DFT results

| Formula | Case | Functional | Remark | Result |
|---|---|---|---|---|
| clean Ru(0001) | Cl atom (in C2H6ClSi; bonded to Si, and to Ru of the surface) of reacted SiMe2Cl2 (split into C2H6ClSi (on Ru) and Cl (on Ru)), at a coverage of 0.99/nm² | r²SCAN ΔSCF on r²SCAN+rVV10 geometries | its lab check passed, but had no case like this; other products may be lower | Cl 2p3/2 XPS peak position on a Fermi-referenced binding-energy scale calibrated with one measured line 198.96 eV |
| amorphous SiO2 with 4.1 Si-CH3 per nm² | Cl atom (bonded to Ta; Cl-Ta 2.25 Å) of intact adsorbed TaCl5, coverage 0.69 per nm² | r²SCAN ΔSCF on r²SCAN+rVV10 geometries | its lab check passed, but had no case like this; one small patch, and a learned potential made the glass | BE(Cl 2p3/2) relative to E_vac of the surface prior to adsorption (single-line experimental calibration) 204.89 eV |
| amorphous Al2O3 with a surface OH density of 7.2 nm⁻² | Cl atom (in Cl2P; bonded to P; one of 2 alike) of reacted PCl3 (split into Cl2P (on O) and HCl (with H from the slab, with no bond to the surface)), at a coverage of 0.90/nm² | r²SCAN ΔSCF on r²SCAN+rVV10 geometries | its lab check passed, but had no case like this; one small patch, and a learned potential made the glass; the surface is metastable, as it has a lower form; other products may be lower | BE(Cl 2p3/2) relative to E_vac of the surface prior to adsorption (single-line experimental calibration) 204.39 eV |
| clean Mo(110) | Cl atom (bonded to Si, and to Mo of the surface; one of 3 alike) of intact adsorbed SiHCl3, at a coverage of 0.89/nm² | RPBE ΔSCF on r²SCAN+rVV10 geometries | its lab check passed, but had no case like this; at best metastable, as a reacted form is lower | Cl 2p3/2 XPS peak position on a Fermi-referenced binding-energy scale calibrated with one measured line 200.83 eV |
| Si(111) slab with every first-layer Si singly terminated by Cl | surface Cl atom (bonded to In of the adsorbate; 2.9 Å above the adsorbate-free surface's top heavy atom) beside reacted InMe3 (split into C2H6ClIn (with Cl from the slab, with no bond to the surface) and CH3 (on Si)), at a coverage of 0.87/nm² | HSE06 ΔSCF on r²SCAN+rVV10 geometries | its lab check passed, but had no case like this; other products may be lower | BE(Cl 2p3/2) relative to E_vac of the surface prior to adsorption (single-line experimental calibration) 203.07 eV |
| surface-hydroxylated m-HfO2(-111) (2.3 OH_t and 2.3 OH_br per nm²) | Cl atom (bonded to Hf, and to Hf of the surface; accepting an H bond from O; one of 2 alike) of intact adsorbed HfCl4, at a coverage of 0.76/nm² | r²SCAN ΔSCF on r²SCAN+rVV10 geometries | its lab check passed, but had no case like this; partly dissociated, with a bond stretched by over 18%; at best metastable, as a reacted form is lower; a bond of the surface opens | BE(Cl 2p3/2) relative to E_vac of the surface prior to adsorption (single-line experimental calibration) 203.74 eV |
| Ir(111), with a quarter layer of O in fcc hollows (2×2) | Cl atom (in AlCl2; bonded to Al, and to Ir of the surface) of reacted AlMeCl2 (split into AlCl2 (on Ir and O) and CH3 (on O)), coverage 0.98 per nm² | r²SCAN ΔSCF on r²SCAN+rVV10 geometries | its lab check passed, but had no case like this; other products may be lower | Cl 2p3/2 XPS peak position on a Fermi-referenced binding-energy scale calibrated with one measured line 198.42 eV |
| gaseous tantalum pentachloride (TaCl5) | Cl atom (bonded to Ta; Cl-Ta 2.32 Å; one of 2 alike), molecule in vacuo | PBEsol ΔSCF on r²SCAN+rVV10 geometries | its lab check passed, but lacked some of these elements | Cl 2p3/2 binding energy (referenced to the vacuum level, calibrated to one measured line) 205.57 eV; Cl 2p3/2 XPS chemical shift referenced to the Cl atom bonded to H in the free HCl molecule -1.82 eV |